First-principles data

formula, case, method, remark, result
fluorine-functionalized amorphous HfO₂ at a coverage of 6.7 F/nm², "MoCl5 adsorbed on a full inhibitor layer of butanethiol (bound by BuSH + F* → C4H9S* + HF; 4.2 per nm²), cell footprint 1.19 nm², gas pressure set to 10 Pa", transition-state theory on r²SCAN+rVV10, not checked against measurements; one patch of a glass that a learned potential made; the slab has a lower form; with estimated vibrations, "log10 of the equilibrium fractional coverage by the intact molecule at 400 °C, ignoring reactions -7.8"
a-SiO₂ (4.1 Si-CH₃/nm²), "bis(cyclopentadienyl)ruthenium adsorbed, cell footprint 1.45 nm², gas pressure set to 10 Pa", transition-state theory on HSE06-D3(BJ)//r²SCAN+rVV10, not checked against measurements; one patch of a glass that a learned potential made; the slab may have a lower form, "log10 of the equilibrium fractional coverage by the intact molecule at 250 °C, ignoring reactions -7.2"